According to r2SCAN, an O atom (bonded to 2 In and 2 Ga; 3.42 Å from the defect) at an O vacancy holding one H (charge -1; as H on metal; the missing O was bonded to 2 In and 1 Ga; nearest metals In at 1.4 Å, In at 2.1 Å, Ga at 2.7 Å, Ga at 3.2 Å and Zn at 3.2 Å) in low-density amorphous InGaZnO₄ (5.53 g/cm³) (remark: not checked against measurements; a learned potential made the glass; it may ionize in a larger cell; metals trap two of the electrons, and in HSE06 such forms are almost never as stable as charge +1; without the cell's charged background, about 0.2 eV higher per unit of positive charge; with the core hole its sign may differ) has a ΔE_B(O 1s, initial state) with respect to the pristine-film O average of -0.27 eV and a ΔE_B(O 1s, initial state) with respect to the same site in the defect-free cell of -0.39 eV.